{"formula": "ZnInGaO4", "sg": "R3m", "case": "Nb on Ga's site, ordered model, charge +2, no free-carrier scattering, 1e20 defects/cm³, averaged over directions", "xc": "r²SCAN + T-matrix and Boltzmann transport", "remark": "this method missed its lab check on dopants that give free carriers; the defect's scattering is probably a little low; the real, disordered material conducts heat much less well", "κ_L (300 K, defect IFC perturbation only) [W/(m·K)]": 22.4}
{"formula": "4H-SiC", "sg": "P63mc", "case": "vacancy on Si's site, 4H polytype, hexagonal (h) Si site, charge +2, no free-carrier scattering, averaged over directions", "xc": "r²SCAN + T-matrix and Boltzmann transport", "remark": "this method missed its lab check on dopants that give free carriers; the defect's scattering is probably a little low; the change in the bonds probably reaches beyond the atoms calculated; rough, as it's largely extrapolated to long waves; a lower structure may have been missed; this charge state may not be the stable one; sensitive to a small gap between the defect's levels", "lattice thermal conductivity (LTC) with 1 × 10^21 defects/cm^3 at T = 300 K [W/(m·K)]": 45.5}
{"formula": "2H-AlN", "case": "C interstitial, charge state +2, free-carrier scattering neglected, defect concentration 1 × 10²⁰ cm⁻³, directionally averaged", "xc": "r²SCAN + T-matrix and Boltzmann transport", "remark": "this method missed its lab check on dopants that give free carriers; the defect's scattering is probably a little low", "LTC at 300 K with a 20 nm boundary MFP [W/(m·K)]": 25.6, "LTC at 300 K with a 100 nm boundary MFP [W/(m·K)]": 47.0, "LTC at 300 K with a 1000 nm boundary MFP [W/(m·K)]": 69.7}